DFT results

r²SCANh predicts that In₂SbP (Cm) (remark: doubtful: it includes the strain energy of another functional's geometry) has an E_mix (ref. InSb and InP, both P63mc) of 57.09 meV per atom.